Computed values

Task: estimate the DFT (r2SCAN) result for orthorhombic Ti₃Zn₂Al₂ intermetallic [Immm].
Answer: net spin moment 0.00 Bohr magnetons per atom

Task: estimate the DFT (r2SCAN) result for MnFe5Co6 [Immm].
Answer: elastic constant C11 384 GPa, elastic constant C12 140 GPa, elastic constant C13 77.9 GPa, elastic constant C22 320 GPa, elastic constant C23 141 GPa and elastic constant C33 383 GPa

Q: What does r²SCAN+rVV10 give for rhombohedral Tl₂CsAsCl₆ [R3̄]?
A: The As–Cl nearest-neighbor distance is 2.50 Å, the Tl–Cl nearest-neighbor distance is 3.15 Å and the Cs–Cl nearest-neighbor distance is 3.35 Å.

Task: estimate the r²SCAN+rVV10 result for monoclinic ordered SrI₁.₅Br₀.₅ [C2/m].
Answer: theoretical band-gap energy 4.23 eV